1. amorphous HfO2 with 6.7 OH per nm², reaction O-[C5H10F3Si]* + Hf(NMe2)4 → O-Hf(NMe2)3* + [C5H10F3Si]NMe2 (Hf(NMe2)4 = tetrakis(dimethylamido)hafnium) at a full inhibitor layer of (dimethylamino)dimethyl(3,3,3-trifluoropropyl)silane (bound by SiMe2(C2H4CF3)(NMe2) + H* → SiC5H10F3* + C2H7N; 1.7 per nm²), less one molecule per cell,, 1.19 nm² cell, gas at 10 Pa: transition-state theory on ωB97M-V//r²SCAN+rVV10 (remark: not checked against measurements; an unconfirmed saddle; one patch of a glass that a learned potential made; with estimated vibrations) log10 of the forward rate constant from the adsorbed state (s⁻¹) at 250 °C -6.6